Calculated properties

crystal; space group; system; functional; remark; result
gaseous Ru(acac)⁻; -; quintet, anion of: (acetylacetonato)ruthenium; r²SCAN-D4//ωB97X-D3(BJ); the singlet is spin-contaminated, so the true gap may differ much; singlet energy relative to the quintet (without ZPE) 0.29 eV
cleavage of the Ge–Si bond by aqueous F⁻ in the GeHF2-SiH3 cluster model of SiGe; -; associative attack at 1 molar etchant, with 3 more water molecules included explicitly; ωB97M-V/SMD//B3LYP-D4; this method missed its lab check; "free energy of the pre-reaction complex with respect to the isolated reactants at 25 °C 33.7 kJ mol⁻¹; relative free energy ΔG of the adduct IM1 at 25 °C (separated reactants taken as zero) 4.4 kJ mol⁻¹; ΔG of TS2 vs. separated reactants (Ge–O formation, 25 °C) 58.9 kJ mol⁻¹; relative free energy at 25 °C of the adduct formed as the second intermediate, with the sum of the isolated reactants set to zero 56.0 kJ mol⁻¹; relative Gibbs energy of TS3 (Ge-Si scission, 25 °C, separated reactants = 0) 145.8 kJ mol⁻¹; ΔG(INT3) vs. separated reactants (bond broken, new group on the center, 25 °C) 130.9 kJ mol⁻¹"
amorphous-phase Al2SiO5; -; one triplet O2 molecule, bottleneck of a single cell, ring of 3 Al + 3 Si + 6 O, center 1.58 Å from nearest unperturbed host atom, min. contact O–O 2.38 Å; rev-vdW-DF2 on r²SCAN+rVV10 geometries; "not checked against measurements; a learned potential made the glass; bonds of the glass change; the search can miss sites where the gas takes an electron or reacts"; "activation energy of permeability (peak of the lowest-barrier path across the glass, gas-phase reference) 2.03 eV; energy barrier for diffusion along the easiest path through the glass (highest point minus lowest-energy site) 2.25 eV"
Si2 Ti1; Fddd; C54 crystal, b axis shortest and c longest, stretched parallel to [001], all but the axial stress relaxed; DFT-r2SCAN; past the first instability in r2SCAN; true stress at 25% elongation 30.6 GPa
gas-phase reaction MoO2F2 + SiH3N(CH3)2 → MoO2(N(CH3)2)F + SiH3F; -; -; PBE0-D3(BJ)//ωB97X-D3(BJ); not checked against measurements; ΔH‡ (298 K, singlet path, vs. separated reactants) -28.0 kJ mol⁻¹
Ba; Im-3m; relaxed using the r2SCAN functional; DFT-PBEsol; the structure isn't fully relaxed; average Fermi velocity 3.91 ×10⁵ m/s
(102)/[010] symmetric tilt GB of β-Sn; -; -; DFT-r2SCAN; "r2SCAN puts another bulk phase lower; a lower structure may exist; may depend on the cell's size"; radius of the largest sphere that contains no nucleus 2.73 Å
bare (111) face of copper; -; reaction Si(nPr)Cl3 → Si(nPr)Cl2* + Cl* (Si(nPr)Cl3 = trichloro(propyl)silane), A = 0.88 nm² per cell; r²SCAN+rVV10; -; "net Bader charge of the reacting Cu atom at the TS -0.07 e; net Bader charge of the reacting Si atom at the TS 2.58 e; net Bader charge of the reacting Cl atom at the TS -0.70 e"
bare Al(111); -; "Zn atom (in C2H5Zn; bonded to C, and to 3 Al of the surface) of reacted ZnEt2 (split into C2H5Zn (on Al) and C2H5 (on Al)), coverage 0.91 per nm²"; r²SCAN ΔSCF on r²SCAN+rVV10 geometries; "its lab check passed, but had no case like this; its calibration, in a metal, may not carry over; other products may be lower"; Zn 2p3/2 XPS peak position on a Fermi-referenced binding-energy scale calibrated with one measured line 1021.39 eV
adsorbed AlH2Cl on Ru(0001); -; -; detailed balance with unit sticking on optB88-vdW//rev-vdW-DF2; the same calculation in rev-vdW-DF2 missed its lab check on binding energies; "log10 of the desorption rate constant in s⁻¹ at 200 °C -19.3; log10 of the desorption rate constant in s⁻¹ at 300 °C -13.1; log10 of the desorption rate constant in s⁻¹ at 400 °C -8.8"
gaseous MoCl(OEt); -; name: chloro(ethoxo)molybdenum; PBE0-D3(BJ)//ωB97X-D3(BJ); not checked against measurements; "VIE 7.76 eV; adiabatic ionization energy 7.30 eV; VEA 0.66 eV; adiabatic electron affinity (EA_a) 1.45 eV; VDE (anion) 2.03 eV"
β-Si3N4; P63/m; interstitial H, charge -1, no free-carrier scattering, averaged over directions; PBEsol (partly with r²SCAN force constants) + T-matrix and Boltzmann transport; "the same calculation in r2SCAN missed its lab check on dopants that give free carriers; the defect's scattering is probably a little low; this method makes the pure crystal's conductivity far too high; a defect's relative effect may be much too large"; "critical defect density nc for a 10% loss of lattice thermal conductivity (LTC) at 300 K 2e+19 cm^-3; critical defect density nc for a 50% loss of lattice thermal conductivity (LTC) at 300 K 2.9e+20 cm^-3"